DFT results

formula; symmetry; system; method; remark; result
trigonal Hf4S5Se5Zr; P3m1, trigonal; substitutional Te impurity at the S site (Te_S) (site 2 of 5), on 1 of 15 sublattice sites; LDA; doubtful: it includes the strain energy of another functional's geometry; substitution energy 1.55 eV
CrTaC2; P4/mmm; -; HISS; -; net moment 0.67 μB/atom
trigonal tantalum heminitride (Ta2N); P-31m, trigonal; substitutional Ge impurity at the Ta site (Ge_Ta), on 1 of 18 sublattice sites; PBEsol; -; density of states within about 0.4 eV of the Fermi level 0.354 states/eV per atom
trigonal niobium subcarbide (Nb2C); P-3m1, trigonal; substitutional Ge impurity at the Nb site (Ge_Nb), on 1 of 18 sublattice sites; HSE06; -; density of states within about 0.4 eV of the Fermi level 0.264 states/eV per atom
monoclinic Co2Ni8Pt; C2/m, monoclinic; (100) facet, 12.3-Å-thick slab; HISS; doubtful: it includes the strain energy of another functional's geometry; surface energy 1.05 J/m2
Ba3ZrRu2O9; P63/mmc; Cr substituting for Ru, 1 in 4; PBEsol; -; "density of states within about 0.4 eV of the Fermi level 0.340 states/eV per atom; spin polarisation near the Fermi level -30.49 %; net spin moment of the cell 0.139 μB; largest spin moment on one atom 1.697 μB"
triclinic Pb5S7Sn2; P-1, triclinic; -; PBEsol; -; theoretical band gap 0.00 eV
tetragonal AgAlCu2; P4mm, tetragonal; (110) facet, 8.7-Å-thick slab; LDA; -; work function 4.95 eV